Calculated properties

Within ωB97X-D3(BJ), the reactant complex of the gas-phase protolysis Ti(N(CH3)2)2Cl2 + N2H4 → Ti(N(CH3)2)2(NH2NH)Cl + HCl (singlet) is found to have an entropy with respect to the infinitely separated reactants (298 K, 1 bar) of -174.1 J/(mol K) and a Hirshfeld charge of the first reactant fragment of -0.17 e.
solute Ru at the Σ11 (332) [1-10] symmetric tilt boundary of a bcc Mo bicrystal (substituting for Mo, 1.07 solute atoms per nm²) was studied in PBEsol + Landauer transport (remark: the same calculation in r2SCAN missed its lab check on pure metals' clean boundaries; may not be converged), where its additional specific resistance due to the solute equals -0.040 fΩ m², its RA equals 0.846 fΩ m², its mean probability of electron backscattering at the interface equals 51.3 % and its area-normalised Landauer conductance, G/A equals 0.6069 ×10¹⁵ S/m².
An O atom (bonded to 3 Ga and 1 Zn; 3.51 Å from the defect) at an O vacancy holding two H (charge 0; as two H on metals; the missing O was bonded to 2 Ga and 1 Zn; nearest metals Ga at 1.7 Å, Zn at 1.8 Å, Ga at 2.1 Å, Ga at 3.0 Å and Ga at 3.3 Å) in amorphous gallium zinc oxide with an atomic Ga:Zn ratio of 2:1 was studied in LAK on r2SCAN geometries (remark: such values missed their lab check; a learned potential made the glass), where its nuclear quadrupole coupling constant C_Q of ¹⁷O equals 2.44 MHz.
An O atom (bonded to H and N) of gaseous nitric acid (HNO3) (isolated molecule) was studied in CCSD(T) with a fixed core hole on r2SCAN+rVV10 geometries, where its XPS chemical shift of O 1s vs. O bonded to 2 H in H2O(g) equals 1.42 eV.
A recoil event initiated on the silicon sublattice of disilicon dinitride oxide (sinoite structure, axes c < b < a, bonded to 3 N and 1 O, 200-atom cell at 0 K, kicked about 3° off [010], 31° from pointing at a bonded neighbour, on a line that passes 0.9 Å from the N atom 1.5 Å ahead, one trajectory after a recoil of 51.4 eV) was studied in r2SCAN molecular dynamics, where its recoil atom displacement after 36.39 fs equals 4.09 Å, its recoil atom displacement after 55.87 fs equals 5.48 Å, its recoil atom displacement after 83.44 fs equals 6.41 Å, its recoil atom displacement after 124.99 fs equals 6.25 Å, its recoil atom displacement after 186.59 fs equals 4.96 Å and its recoil atom displacement after 275.96 fs equals 4.91 Å.
An O atom (bonded to 1 Ga and 2 Zn; 3.92 Å from the defect) at interstitial H (charge -1; as a hydroxyl; nearest metals Zn at 2.2 Å, Zn at 2.3 Å, Zn at 2.4 Å, Zn at 2.5 Å and Zn at 2.8 Å) in amorphous gallium zinc oxide with an atomic Ga:Zn ratio of 1:1 was studied in r²SCAN (remark: not checked against measurements; a learned potential made the glass; metals trap two of the electrons; includes a lasting rearrangement of the glass; without the cell's charged background, about 0.2 eV higher per unit of positive charge; with the core hole its sign may differ), where its initial-state ΔBE(O 1s) vs. the O mean in the defect-free film equals -0.59 eV and its defect-induced initial-state shift in the O 1s binding energy of the same atom equals 0.08 eV.
Pd on Mo's site in MoN (space group Pnma) was studied in RPBE on r2SCAN geometries (remark: not checked against measurements; the perfect host can distort, which makes this less sure), where its defect formation energy of dissolved Pd, chemical potentials fixed by bulk Pd and bulk Mo equals 2.73 eV.
Within HSE06, a •Al≡N3 dangling bond with an added H, near the interface of Si3N4 on polar-face Al0.25Ga0.75N (0.7 Å into the Al0.25Ga0.75N from interface 1, the metal face, (0001), of Al0.25Ga0.75N against Si3N4) (remark: one site in one model; shallow levels aren't counted; a lower structure may be missing; a form with H as a separate proton is probably lower) is found to have a charge state stable throughout the band gap of Al0.25Ga0.75N of 0.00 e.
Within harmonic transition-state theory on r2SCAN+rVV10//rev-vdW-DF2, the surface reaction MoI4* + SiI3* → MoI3* + SiI4* on the Si-terminated (10-11) surface of hexagonal MoSi2 (remark: the same calculation in rev-vdW-DF2 missed its lab check on barriers; the surface itself rearranges) is found to have a 300 °C reverse rate constant per site at unit coverages, log10(k/s⁻¹) of 5.0.
Within r²SCAN, the 48 In atoms in amorphous phase of In-Ga-Zn-O with 4:1:1 cation stoichiometry (defect-free, quenched sample 7) (remark: not checked against measurements; a learned potential made the glass) is found to have a standard deviation of per-atom In 1s binding-energy shifts in the initial-state approximation of 0.28 eV, a minimum minus mean In 1s binding energy in the initial-state approximation of -0.56 eV and a largest upward shift of the In 1s core-level binding energy from its site-averaged value (initial-state model) of 0.65 eV.
Within r²SCAN, O interstitial near the amorphous Al2O3/amorphous SiO2 interface (2.7 Å into the amorphous Al2O3 from interface 1, bonded to 1 Al + 1 Si at charge 0, bonded to 3 Al at charge -2) (remark: one site in one model; includes a wider rearrangement of the stack; the defect moves or rebonds away from this site; not converged with the cell's size; its depth differs with its charge; the same calculation in HSE06 missed its lab check) is found to have an effective correlation energy U (negative for negative-U behavior), charge state -1 of -1.21 eV.
Within r2SCAN ΔSCF on HSE06 geometries, an O atom (bonded to 3 Hf at 2.05 to 2.21 Å; 3.1 Å from the defect's centre; 3.4 Å into the amorphous HfO2 from the interface) at an O vacancy with added 2 F (charge 0; 1.4 Å into the amorphous HfO2 from the interface) in a stack of a-HfO2 on a-InGa3Zn2O8 (remark: atoms' shifts narrowly missed their lab check; one small model of the interface; includes a wider rearrangement of the stack) is found to have an O 1s chemical shift relative to the same atom in the absence of the defect of -0.55 eV.
The Mg interstitial in cubic aluminum antimonide (space group F-43m) (charge +2, no free-carrier scattering, 1e20 defects/cm³) was studied in r2SCAN + T-matrix and Boltzmann transport (remark: this method missed its lab check on dopants that give free carriers; the defect's scattering is probably a little low), where its average inverse relaxation time for phonon-defect scattering at 0.5 THz (force-constant change ΔK only) equals 0.0089 ns⁻¹, its average inverse relaxation time for phonon-defect scattering at 1 THz (force-constant change ΔK only) equals 0.24 ns⁻¹, its average inverse relaxation time for phonon-defect scattering at 1.5 THz (force-constant change ΔK only) equals 3.9 ns⁻¹, its average inverse relaxation time for phonon-defect scattering at 2 THz (force-constant change ΔK only) equals 24 ns⁻¹ and its average inverse relaxation time for phonon-defect scattering at 3 THz (force-constant change ΔK only) equals 67 ns⁻¹.
Within TASK on r2SCAN+rVV10 geometries, a short-circuited W(110)/Hf0.5Zr0.5O2(001)/W(110) capacitor with a polar Pca2_1 film (8 cation planes thick, ordered alloy, bcc W strained to fit the film, abrupt single-domain model, polarization counted from cubic fluorite, with 1/2 O added and 1/2 H added for each outermost cation at its top interface, polarized toward the top interface) (remark: not checked against measurements) is found to have an out-of-plane electric field in the film (negative when opposite to the polarization) of 1.0 MV/cm.
gaseous Fe(NO) (name: nitrosyliron) was studied in binary-encounter-Bethe (BEB) theory on G0W0 levels//ωB97X-D3(BJ) (remark: not checked against measurements; a ground state's spin is unsure; spin-contaminated), where its maximum total ionisation cross section by electron impact equals 7.43 Å² and its electron energy at which the ionization cross section peaks equals 88 eV.
Within TASK, a C dangling bond (backed by three C, a C on a Si site of the top layer) with Sb in place of the C near the interface of SiO2 on the polar faces of 4H-SiC (model 4) (1.1 Å into the 4H-SiC from interface 1, the Si face, (0001), of 4H-SiC against SiO2) (remark: one site in one model; one charge is only metastable; the same calculation in HSE06 missed its lab check) is found to have a +1/0 CTL referenced to the 4H-SiC VBM of -0.48 eV.
Within RPBE//r2SCAN+rVV10, the etch step HCl(g) → Cl (on 1 Al) + H (on 1 OH) (HCl splitting its H-Cl bond, starting over Al and O) on α-Al2O3(1-102) covered by 4.1 terminal OH and 4.1 bridging OH groups per nm² (1.22 nm² cell) (remark: not checked against measurements) is found to have a reaction energy from separated reactants to product of -0.85 eV and a ΔE_min of the same dissociation, separated reactants → lowest product found, any bonding of -0.96 eV.
Within r2SCAN+rVV10, wurtzite-structure AlN with 6.25% cation-site occupancy by zirconium and 2.08% charge-compensating metal-site vacancies ((0001) film at +2% biaxial strain, one quasi-random Al44Zr3N48 cell, uniform polarization reversal through the layered hexagonal structure) is found to have an average volume per cation in the transition-state structure of 19.35 Å^3, a saddle-point c/a ratio of 1.348 and a calculated VBM–CBM gap (at the transition state) of 2.93 eV.
Within ωB97M-V/SMD//B3LYP-D4, Sc–N bond cleavage in ScCl2(H2O)-NHSc(OH)2(H2O) (a cluster model of ScN) by H3PO4 in aqueous solution (3 further explicit waters, etchant at 1 mol/L, a path on which the metal first binds the new group) (remark: this method missed its lab check; the change with temperature is unreliable; rough, as its top isn't a saddle; the metal has fewer neighbors than in many solids, so may react far more easily than its film; the metal may hold too few waters; ωB97M-V's barriers on metals are below measured ones; forms with a further bridge, which can be much lower, were left out) is found to have a ΔG‡ at 80 °C (maximum rise in G from the reactants or any prior on- or off-path minimum) of 73.1 kJ mol⁻¹, a lg(k/s⁻¹) per bond from Eyring theory at 80 °C and c(etchant) = 1 mol/L of 2.1, a ΔG‡ at 160 °C (maximum rise in G from the reactants or any prior on- or off-path minimum) of 73.7 kJ mol⁻¹ and a lg(k/s⁻¹) per bond from Eyring theory at 160 °C and c(etchant) = 1 mol/L of 4.1.
Within DLPNO-CCSD(T)/CBS//B3LYP-D4 plus ωB97M-V/SMD solvation with no outer waters and a literature proton hydration energy, the aqueous equilibrium [TaO(C3H2O4)(OH)2(H2O)]⁻ ⇌ [TaO(C3H2O4)(OH)3]²⁻ + H⁺ (ligand, in any protonation state: malonate) (remark: the same calculation in ωB97M-V/SMD missed its lab check; the method's mean absolute error on like measurements is 4.4 log units) is found to have an ionisation constant pKa at 25 °C of 9.7.
Within r2SCAN ΔSCF on r2SCAN+rVV10 geometries, an O atom (bonded to 2 Si of the surface) of reacted O2 (split into O (on Si) and O (on Ge and Si)) on clean p(2×2)-reconstructed Si0.5Ge0.5(100) surface with asymmetric dimers (coverage 0.82 per nm²) (remark: one random arrangement of the alloy; other products may be lower) is found to have an EB(O 1s) (adsorbate-free surface E_vac = 0, calibrated to one experimental line) of 535.81 eV.
interstitial Ag in amorphous AlN (charge +1, Fermi level at mid-gap, mean over cells' lowest sites) was studied in PBEsol on r2SCAN geometries (remark: not checked against measurements; a learned potential made the glass; the glass settled further in some cells), where its incorporation energy with respect to bulk Ag equals 1.56 eV and its formation energy with μ_Ag set to the energy of an isolated Ag atom equals -1.52 eV.
Interstitial C diffusion in hexagonal tantalum disilicide (space group P6222) (at the highest saddle for diffusion along [001], C next to 1 Si and 1 Ta) was studied in r²SCAN, where its q_Bader(C) equals -1.80 e and its volume of the C atom's Bader basin equals 11.1 Å^3.
the second transition state in the aqueous cleavage of the Ge-Ge bond of GeH3-GeH3 (a cluster model of germanium) by water (helped by NH3) (3 further explicit waters, etchant at 1 mol/L, direct path with no adduct; at this point: H transfer) was studied in ωB97M-V/SMD//B3LYP-D4, where its IAO charge on the central Ge atom equals 0.79 e and its IAO charge q(Ge) of the leaving atom equals -0.05 e.